Simulation summary

Formula  Space group  System  Theory  Result
InGa2AlAs4  #6  +0.75% [100] uniaxial strain  PBEsol  strain energy per atom 0.377 meV per atom; uniaxial normal stress (compression negative) 0.713 GPa
tantalum arsenide  #109  uniaxial ε_[100] = +2%, ε_⊥ = 0  HSE06  strain energy per atom 6.690 meV per atom; uniaxial normal stress (compression negative) 6.163 GPa
La2Ir4GeSi3  #115  (001)-plane biaxial strain: -2.4%  r2SCAN  strain energy per atom 18.42 meV per atom; ⟨σ_∥⟩ (tension positive) -6.912 GPa
Nb4GaC3  #194  (0001)-plane biaxial strain: +1.6%  PET-MAD-S 1.6 (machine-learned potential)  strain energy per atom 6.584 meV per atom; ⟨σ_∥⟩ (tension positive) 5.050 GPa
Sn3Ge2Si7  #156  (11-20)-plane biaxial strain: +2%  r2SCAN  strain energy per atom 9.762 meV per atom; ⟨σ_∥⟩ (tension positive) 3.173 GPa
ordered Ta0.1Nb0.9  #123  (001) plane strained biaxially by +2%, remaining dimensions unchanged  GFN1-xTB (tight binding)  strain energy per atom 12.00 meV per atom; ⟨σ_∥⟩ (tension positive) 4.207 GPa
Fe5PtPdNi  #38  (001)-plane biaxial strain: +1%  MACE-MPA-0 (machine-learned potential)  strain energy per atom 0.871 meV per atom; ⟨σ_∥⟩ (tension positive) 1.013 GPa
L12 NbCo3  -  uniaxial ε_[001] = +1.6%, ε_⊥ = 0  PET-MAD-S 1.6 (machine-learned potential)  strain energy per atom 3.394 meV per atom; uniaxial normal stress (compression negative) 5.755 GPa